First-principles data

With PBEsol on HSE06 geometries, we obtain for the model's only Ga atom bonded to three N and one H in the Al0.25Ga0.75N in a stack of Si3N4/Al0.25Ga0.75N structure with polar interfaces (remark: atoms' shifts narrowly missed their lab check; one small model of the interface) an initial-state Ga 2p binding-energy shift (relative to the mean line inside the Al0.25Ga0.75N) of -0.03 eV.